First-principles data

HSE06 predicts that Sr₂PtH₄ (I4/mmm, No. 139) (-2% (001) biaxial strain) has a lattice constant a of 3.760 Å, a lattice constant c of 14.20 Å, a density of 6.193 g/cm³, a mean distance to the nearest neighbour of 2.082 Å, a shortest distance from Sr to its first shell of neighbours of 2.405 Å and a longest distance from Sr to its first shell of neighbours of 2.688 Å.
PET-OMAD-S (machine-learned potential) predicts that WPd3Cu2 (P4/mmm) has a lowest optical phonon at the zone centre (negative if imaginary) of 79.29 cm⁻¹.
PET-OMat-S (machine-learned potential) gives tetragonal iron disilicide (-1% [001] uniaxial strain) (remark: without LO-TO splitting) a highest zone-center phonon of 546 cm-1.
HISS+SOC predicts that ordered Cd₀.₅Hg₀.₅S₀.₂₅Se₀.₅Te₀.₂₅ (C2, No. 5) has an electron effective mass of 0.08 m_e.